## Ca3YHf2As6 [C2/m]
r2SCAN results
interband ε$_{2}$ at 3 eV: 5.5
interband ε$_{2}$ at 5 eV: 10

## NiRhVZn [P4mm]
r2SCAN results
interband ε$_{2}$ at 0.5 eV: 74
interband ε$_{2}$ at 0.75 eV: 41
interband ε$_{2}$ at 1 eV: 48
interband ε$_{2}$ at 1.25 eV: 33
interband ε$_{2}$ at 1.5 eV: 27
interband ε$_{2}$ at 2 eV: 27

## Ca$_{3}$Pt$_{4}$Si$_{4}$ [Immm]
r2SCAN results
interband ε$_{2}$ at 0.5 eV: 78
interband ε$_{2}$ at 0.75 eV: 54
interband ε$_{2}$ at 1 eV: 34
interband ε$_{2}$ at 1.25 eV: 24
interband ε$_{2}$ at 1.5 eV: 18
interband ε$_{2}$ at 2 eV: 10

## V2Co9Ga [P4/mmm]
r2SCAN results
interband ε$_{2}$ at 3 eV: 24
interband ε$_{2}$ at 5 eV: 6.3

## Zr12Co6In [Im-3]
r2SCAN results
interband ε$_{2}$ at 3 eV: 17
interband ε$_{2}$ at 5 eV: 8.3

## PPd$_{2}$Pt$_{2}$ [Ccc2]
r2SCAN results
interband ε$_{2}$ at 3 eV: 12
interband ε$_{2}$ at 5 eV: 8.2

## AsHf$_{3}$ [C2/c]
r2SCAN results
interband ε$_{2}$ at 0.5 eV: 65
interband ε$_{2}$ at 0.75 eV: 42
interband ε$_{2}$ at 1 eV: 36
interband ε$_{2}$ at 1.25 eV: 32
interband ε$_{2}$ at 1.5 eV: 26
interband ε$_{2}$ at 2 eV: 20

## Rh$_{2}$SiZn$_{2}$ [P4/mbm]
r2SCAN results
interband ε$_{2}$ at 3 eV: 13
interband ε$_{2}$ at 5 eV: 9.1

## AuNNiSr$_{2}$ [P4/mmm]
r2SCAN results
interband ε$_{2}$ at 3 eV: 6.1
interband ε$_{2}$ at 5 eV: 4.8

## CoIrRuTa [Pmmm]
r2SCAN results
interband ε$_{2}$ at 0.5 eV: 67
interband ε$_{2}$ at 0.75 eV: 51
interband ε$_{2}$ at 1 eV: 42
interband ε$_{2}$ at 1.25 eV: 33
interband ε$_{2}$ at 1.5 eV: 29
interband ε$_{2}$ at 2 eV: 34

## Al$_{2}$Au$_{2}$Pr [P4/nmm]
r2SCAN results
interband ε$_{2}$ at 3 eV: 10
interband ε$_{2}$ at 5 eV: 8.3

## La$_{3}$PtSe$_{2}$ [Immm]
r2SCAN+rVV10 results
interband ε$_{2}$ at 0.5 eV: 24
interband ε$_{2}$ at 0.75 eV: 13
interband ε$_{2}$ at 1 eV: 10
interband ε$_{2}$ at 1.25 eV: 7.2
interband ε$_{2}$ at 1.5 eV: 7.9
interband ε$_{2}$ at 2 eV: 4.6

## Ca$_{2}$In$_{8}$Pd [P4/mmm]
r2SCAN results
interband ε$_{2}$ at 0.5 eV: 87
interband ε$_{2}$ at 0.75 eV: 78
interband ε$_{2}$ at 1 eV: 63
interband ε$_{2}$ at 1.25 eV: 42
interband ε$_{2}$ at 1.5 eV: 40
interband ε$_{2}$ at 2 eV: 19

## SbSc$_{5}$Se$_{4}$ [Immm]
r2SCAN results
interband ε$_{2}$ at 3 eV: 6.0
interband ε$_{2}$ at 5 eV: 7.7

## P$_{3}$STh$_{4}$ [R$\bar{3}$m]
r2SCAN results
interband ε$_{2}$ at 0.5 eV: 39
interband ε$_{2}$ at 0.75 eV: 30
interband ε$_{2}$ at 1 eV: 12
interband ε$_{2}$ at 1.25 eV: 6.0
interband ε$_{2}$ at 1.5 eV: 4.0
interband ε$_{2}$ at 2 eV: 3.3

## Ag$_{2}$AlAu$_{3}$ [Cmmm]
r2SCAN results
interband ε$_{2}$ at 3 eV: 4.9
interband ε$_{2}$ at 5 eV: 4.1

## CaSc4S6 [Cmcm]
r2SCAN results
interband ε$_{2}$ at 0.5 eV: 8.5
interband ε$_{2}$ at 0.75 eV: 7.5
interband ε$_{2}$ at 1 eV: 8.2
interband ε$_{2}$ at 1.25 eV: 8.4
interband ε$_{2}$ at 1.5 eV: 3.4
interband ε$_{2}$ at 2 eV: 1.1

## GeIn$_{3}$Sr$_{2}$ [Pmm2]
r2SCAN results
interband ε$_{2}$ at 0.5 eV: 19
interband ε$_{2}$ at 0.75 eV: 12
interband ε$_{2}$ at 1 eV: 12
interband ε$_{2}$ at 1.25 eV: 9.1
interband ε$_{2}$ at 1.5 eV: 11
interband ε$_{2}$ at 2 eV: 23

## Pd$_{3}$Pt$_{3}$Y$_{2}$ [Pmmm]
r2SCAN results
interband ε$_{2}$ at 0.5 eV: 14
interband ε$_{2}$ at 0.75 eV: 8.8
interband ε$_{2}$ at 1 eV: 7.3
interband ε$_{2}$ at 1.25 eV: 9.4
interband ε$_{2}$ at 1.5 eV: 15
interband ε$_{2}$ at 2 eV: 22

## N$_{4}$TaTi$_{3}$ [Pm$\bar{3}$m]
r2SCAN results
interband ε$_{2}$ at 3 eV: 2.3
interband ε$_{2}$ at 5 eV: 5.4

## Zr3Ni2AuAl3 [P-62m]
r2SCAN results
interband ε$_{2}$ at 0.5 eV: 53
interband ε$_{2}$ at 0.75 eV: 38
interband ε$_{2}$ at 1 eV: 31
interband ε$_{2}$ at 1.25 eV: 38
interband ε$_{2}$ at 1.5 eV: 32
interband ε$_{2}$ at 2 eV: 24

## BaMg$_{5}$Si$_{3}$ [Cmcm]
r2SCAN results
interband ε$_{2}$ at 3 eV: 25
interband ε$_{2}$ at 5 eV: 5.1

## BaO$_{56}$P$_{4}$W$_{16}$ [C2/m]
r2SCAN+U results
interband ε$_{2}$ at 3 eV: 0.06
interband ε$_{2}$ at 5 eV: 6.2

## Ca2Ag3Zn2 [C2/m]
r2SCAN results
interband ε$_{2}$ at 3 eV: 5.3
interband ε$_{2}$ at 5 eV: 3.7

## GeV$_{6}$W [Amm2]
r2SCAN results
interband ε$_{2}$ at 0.5 eV: 72
interband ε$_{2}$ at 0.75 eV: 62
interband ε$_{2}$ at 1 eV: 57
interband ε$_{2}$ at 1.25 eV: 46
interband ε$_{2}$ at 1.5 eV: 33
interband ε$_{2}$ at 2 eV: 24

## AgBaMgSb$_{2}$ [I$\bar{4}$m2]
r2SCAN+rVV10 results
interband ε$_{2}$ at 0.5 eV: 15
interband ε$_{2}$ at 0.75 eV: 11
interband ε$_{2}$ at 1 eV: 8.1
interband ε$_{2}$ at 1.25 eV: 7.6
interband ε$_{2}$ at 1.5 eV: 7.7
interband ε$_{2}$ at 2 eV: 8.1

## AuV$_{3}$ [Cmmm]
r2SCAN results
interband ε$_{2}$ at 0.5 eV: 97
interband ε$_{2}$ at 0.75 eV: 70
interband ε$_{2}$ at 1 eV: 53
interband ε$_{2}$ at 1.25 eV: 46
interband ε$_{2}$ at 1.5 eV: 36
interband ε$_{2}$ at 2 eV: 26

## Ca2SiN2 [Cmce]
r2SCAN results
interband ε$_{2}$ at 0.5 eV: 11
interband ε$_{2}$ at 0.75 eV: 2.7
interband ε$_{2}$ at 1 eV: 0.93
interband ε$_{2}$ at 1.25 eV: 0.48
interband ε$_{2}$ at 1.5 eV: 0.51
interband ε$_{2}$ at 2 eV: 0.94

## Li$_{3}$Zn$_{2}$ [R$\bar{3}$m]
r2SCAN results
interband ε$_{2}$ at 0.5 eV: 38
interband ε$_{2}$ at 0.75 eV: 44
interband ε$_{2}$ at 1 eV: 27
interband ε$_{2}$ at 1.25 eV: 14
interband ε$_{2}$ at 1.5 eV: 12
interband ε$_{2}$ at 2 eV: 6.1

## Cu$_{6}$FeO$_{8}$ [Fm$\bar{3}$m]
r2SCAN+U results
interband ε$_{2}$ at 3 eV: 3.4
interband ε$_{2}$ at 5 eV: 2.9

## NiRh$_{2}$Zn$_{8}$ [Immm]
r2SCAN results
interband ε$_{2}$ at 0.5 eV: 72
interband ε$_{2}$ at 0.75 eV: 60
interband ε$_{2}$ at 1 eV: 31
interband ε$_{2}$ at 1.25 eV: 21
interband ε$_{2}$ at 1.5 eV: 20
interband ε$_{2}$ at 2 eV: 19

## BiSe$_{5}$Y$_{5}$ [C2/m]
r2SCAN+rVV10 results
interband ε$_{2}$ at 0.5 eV: 13
interband ε$_{2}$ at 0.75 eV: 6.1
interband ε$_{2}$ at 1 eV: 3.8
interband ε$_{2}$ at 1.25 eV: 2.0
interband ε$_{2}$ at 1.5 eV: 1.1
interband ε$_{2}$ at 2 eV: 0.95